{"formula": "interstitial H in amorphous In2O3 (in cells of 150 atoms)", "xc": "HSE06 (relaxed in HSE06)", "remark": "a learned potential made the glass; not checked against measurements", "σ(Em,min) over sites, proton hop to another O, q = +1 [eV]": 0.25}